DFT results

| Formula | Case | Functional | Remark | Isotropic part of the ¹¹⁵In hyperfine tensor [MHz] | Principal hyperfine parameter A_ii of ¹¹⁵In (smallest in magnitude) [MHz] | Principal value of A(¹¹⁵In) with the second-largest magnitude [MHz] | ¹¹⁵In HFCC (largest-magnitude principal component) [MHz] |
|---|---|---|---|---|---|---|---|
| amorphous InGaZnO4 of low density (4.75 g/cm³) | In atom (neighbours O at 2.13, 2.15, 2.15, 2.24, 2.29 and 2.50 Å; nearest metal Ga at 3.09 Å; 2.07 Å from the defect) at an O vacancy (charge +1; the missing O was bonded to 1 In, 1 Ga and 2 Zn; nearest metals Ga at 2.0 Å, In at 2.1 Å, Zn at 2.7 Å, Zn at 2.8 Å and In at 3.3 Å) | HSE06 on r2SCAN geometries | not checked against measurements; a learned potential made the glass; this method's Ga and In couplings were 30 to 70% too small in two measured radicals; the isotropic part lacks core polarization; this form is never the stable one in HSE06 | 112 | 111 | 112 | 115 |